Calculated properties

[r2SCAN+rVV10] OH-terminated m-HfO2(-111) (terminal OH: 2.3 nm⁻², bridging OH: 2.3 nm⁻²), surface O atom (bonded to 2 Hf, and to C of the adsorbate; 0.8 Å below the adsorbate-free surface's top heavy atom) beside intact adsorbed CF3COOH, coverage 0.76 × 10¹⁴ cm⁻² (remark: at best metastable, as a reacted form is lower; a bond of the surface opens): shortest bond length O-Hf = 2.16 Å, longest bond length O-Hf = 2.19 Å, bond length O-C (to the adsorbate) = 1.42 Å